Calculated properties

crystal & space group & case & method & remark & result \\
\hline
Mg$_7$InSn$_2$ intermetallic & I4/mmm & neutral Mg on the Sn site, 30 atoms/cell & GGA-PBEsol & - & density of states within about 0.4 eV of the Fermi level 0.324 states/eV per atom \\
MgIrP (magnesium iridium phosphide) & Pnma & Zn atom occupying a Mg lattice site, on 1 of 8 sublattice sites & vdW-DF-cx & - & density of states within about 0.4 eV of the Fermi level 0.319 states/eV per atom \\
HfIr$_6$Ga$_5$ intermetallic & Immm & - & HSE06 & - & density of states within about 0.4 eV of the Fermi level 0.227 states/eV per atom \\
MnCo$_2$Sn intermetallic & Fm$\bar{3}$m & Pt atom occupying a Mn lattice site, on 1 of 8 sublattice sites & GGA-PBEsol & doubtful: the average over energy may be far from the value at the Fermi level itself, and can even change the other way & density of states within about 0.4 eV of the Fermi level 0.476 states/eV per atom; spin polarisation near the Fermi level 22.60 % \\